Simulation summary

| crystal | system | theory | remark | conduction band minimum below the vacuum level [eV] |
|---|---|---|---|---|
| molybdenum(IV) telluride (MoTe$_2$) | 2D sheet, +0.5% biaxial strain in its plane | HSE06 | - | 3.55 |
| ordered AlSe$_{0.5}$S$_{0.5}$ | 2D sheet | PBEsol+SOC | - | 4.07 |
| ordered Sb$_2$Se$_{1.5}$Te$_{1.5}$ | 2D sheet | r2SCAN | doubtful | 4.32 |
| BiSbSe$_2$Te | 2D sheet, +1% uniaxial strain along a shortest lattice vector | RPBE | - | 4.35 |
| PtZrSSe$_3$ | 2D sheet, +0.75% biaxial strain in its plane | HSE06@PBE | doubtful | 4.62 |
| ScSbSe2Te | sheet | rSCAN | doubtful | 4.96 |
| GeBi$_2$Te$_4$ | 2D sheet, +1% biaxial strain in its plane | vdW-DF-cx | doubtful | 5.05 |
| aluminium monosulfide (AlS) | 2D sheet, on the lattice of GaS | r2SCAN | doubtful | 3.84 |